Task: estimate the DFT-HSE06 result for a Ga–F defect pair (Ga_Mg–F_O) in B1 magnesium oxide (charge +1, spin 1/2, about C4v symmetry, nucleus: Mg with 1 F at 1.95 Å and 5 O at 1.99 to 2.10 Å, 4.49 Å from the atom with the most spin) (remark: this charge is never the stable one; the isotropic part lacks core polarization).
Answer: A_iso(²⁵Mg) -2.76 MHz and axial component b of the ²⁵Mg hyperfine tensor (A∥ = A_iso + 2b) -0.21 MHz